{"compound": "Al2In4N3As3", "space_group": "P3m1", "method": "SevenNet-l3i5 (machine-learned potential)", "remark": "without LO-TO splitting", "highest phonon wavenumber at q = 0 (without LO–TO splitting) [cm⁻¹]": 508}
{"compound": "hcp Ti", "system": "+0.5% biaxial strain in the (0001) plane", "method": "MEAM (force field)", "remark": "without LO-TO splitting", "highest phonon wavenumber at q = 0 (without LO–TO splitting) [cm⁻¹]": 215}
{"compound": "ThGeSe", "space_group": "I4/mmm", "method": "PET-MAD-S 1.6 (machine-learned potential)", "remark": "without LO-TO splitting", "highest phonon wavenumber at q = 0 (without LO–TO splitting) [cm⁻¹]": 196}
{"compound": "TaSi2CGe2", "space_group": "Imm2", "method": "PET-OMat-S (machine-learned potential)", "remark": "without LO-TO splitting", "highest phonon wavenumber at q = 0 (without LO–TO splitting) [cm⁻¹]": 772}
{"compound": "Cd3Sb2", "space_group": "Pn-3m", "method": "PET-OMat-S (machine-learned potential)", "remark": "without LO-TO splitting", "highest phonon wavenumber at q = 0 (without LO–TO splitting) [cm⁻¹]": 122}
{"compound": "NiAs-type MnSe", "system": "-1% uniaxial strain along [1-100]", "method": "PET-OMat-S (machine-learned potential)", "remark": "without LO-TO splitting", "highest phonon wavenumber at q = 0 (without LO–TO splitting) [cm⁻¹]": 185}
{"compound": "BiAl3AsSb", "space_group": "P3m1", "method": "PET-OMat-S (machine-learned potential)", "remark": "without LO-TO splitting", "highest phonon wavenumber at q = 0 (without LO–TO splitting) [cm⁻¹]": 342}
{"compound": "BiSbTe3", "system": "sheet, +3% biaxial strain in its plane", "method": "PBEsol", "remark": "without LO-TO splitting", "highest phonon wavenumber at q = 0 (without LO–TO splitting) [cm⁻¹]": 157}